Computed values

[PBEsol] SrP2PtO6 [R-3m]: formation enthalpy = -1.78 eV atom⁻¹
[PBEsol] In8N3As4Bi [P3m1]: formation enthalpy = 0.15 eV atom⁻¹
[PBEsol] KMgBiI6 [P312], +1.5% biaxial strain in the (0001) plane (remark: doubtful): directionally averaged hole effective mass (harmonic mean) = 2.178 mₑ
[PBEsol] akimotoite (MgSiO3) [R-3]: electron band mass = 0.39 mₑ
[vdW-DF2] NiIn2S4 [I-4]: magnetization M = 0.28 μB/atom
[HSE06] AuPd2CoSn2 [P3m1]: theoretical band gap = 0.00 eV
[PBEsol] Sc8Sn4TeSe3 [R-3m]: c44 = 60.74 GPa, Poisson's ratio (Voigt–Reuss–Hill average) = 0.348, polycrystalline longitudinal sound velocity = 4.354 km s⁻¹, shear sound speed (polycrystalline) = 2.102 km s⁻¹, Debye temperature (elastic) = 248.5 K
[r2SCAN+D3(BJ)] SeOH2 [Pca21], at 4.5 GPa (remark: doubtful): directionally averaged hole effective mass (harmonic mean) = 1.361 mₑ
[r2SCAN] Fe2Rh5Pt [I4/mmm], +1.5% biaxial strain in the (001) plane: DOS near E_F (about ±0.2 eV) = 0.755 states/eV per atom, spin polarization P close to the Fermi level = -5.05 %, maximum local spin moment = 3.373 μB, E(ε) − E(0) = 5.471 meV/atom, average in-plane stress (tensile positive) = 4.306 GPa
[TM] BaLa2Ir [R-3m], -0.5% biaxial strain in the (0001) plane: V/N = 39.1 Å³/atom
[r2SCAN] YSc3Pd8Cu4 [Immm]: V/N = 15.7 Å³/atom
[PET-MAD-S 1.6 (machine-learned potential)] MgPd5Al2 [I4/mmm] (remark: without LO-TO splitting): maximum zone-center phonon frequency (no LO-TO splitting) = 339 cm^-1